Within DFT-PBEsol, Mn2SSe [R-3m] is found to have a cell length a of 3.658 Å and a c lattice constant of 17.68 Å.
The (11-20) surface of InAlAsSb [R3m] (8.8 Å film) was studied in PET-OMat-S (machine-learned potential), where its surface formation energy equals 0.5 J/m².
the orthorhombic Au₂SnTe₃(1 0 0) surface [Imm2] (film thickness 6.8 Å) was studied in DFT-PBEsol, where its density of states within about 0.2 eV of the Fermi energy equals 0.331 states/eV per atom.
Measurements on MgF2 (P42/mnm) find an optical gap of 11.8 eV (single crystal). rutile MgF2 [P42/mnm] was studied in DFT-PBE, where its calculated energy gap equals 6.9 eV.